With DFT (r2SCAN), we obtain for ordered Mg₀.₅Zn₀.₅O (P4/mmm) (at 15 GPa) a cell volume per atom of 8.9 Å³ per atom.

With HSEsol, we obtain for NbNiPt (C2/c) (+1.5% biaxial strain in the (001) plane) a cell volume per atom of 14.2 Å³ per atom.

With hybrid DFT (HSE06), we obtain for SrCaAl (P4/nmm) a cell volume per atom of 36.3 Å³ per atom.

With DFT (LDA), we obtain for Ga₂SbTe₂Se₂ (Cm) a cell volume per atom of 27.3 Å³ per atom.

Calculations on Sn₄P₅N₃ (R3) with DFT (r2SCAN) yield a cell volume per atom of 17.0 Å³ per atom.

With DFT (LDA), we obtain for Bi4Sb2S3 (P-3m1) a cell volume per atom of 27.1 Å³ per atom.

Calculations on In₂SnBi₂ (C2/m) (-0.5% biaxial strain in the (100) plane) with hybrid DFT (HSE06) yield a cell volume per atom of 29.2 Å³ per atom.

With DFT (LDA), we obtain for Na2LaBiTe4 (P2/m) a cell volume per atom of 31.5 Å³ per atom.

With DFT (r2SCAN), we obtain for CaPdGa₂Sn (I4mm) a cell volume per atom of 21.3 Å³ per atom.

With PET-OMat-S (machine-learned potential), we obtain for RbPtO₆I (P312) a cell volume per atom of 17.2 Å³ per atom.

With r2SCAN+D4, we obtain for CsK2AsO4 (I-42m) (at 5 GPa) a cell volume per atom of 17.9 Å³ per atom.

Calculations on Co₃NiSi₈ (Pm-3m) (+3% biaxial strain in the (110) plane) with hybrid DFT (HSE06) yield a cell volume per atom of 12.8 Å³ per atom.

Calculations on InAl3N2As2 (P3m1) (+0.5% biaxial strain in the (11-20) plane) with DFT (r2SCAN) yield a cell volume per atom of 17.6 Å³ per atom.

With DFT-PBEsol, we obtain for CdHgSTe (Pmm2) a cell volume per atom of 29.3 Å³ per atom.

With r2SCAN+SOC, we obtain for LaPt₅P (P4/mmm) a cell volume per atom of 17.3 Å³ per atom.

With DFT (r2SCAN), we obtain for lithium scandate (LiScO₂) (I4₁/amd) a cell volume per atom of 10.2 Å³ per atom.